Calculated properties

SevenNet-l3i5 (machine-learned potential) run on GaAl₃O₆ (No. 148) finished: incompressibility = 177 GPa
PET-MAD-S 1.6 (machine-learned potential) run on Cd₆SeTe₅ (No. 65) finished: incompressibility = 51 GPa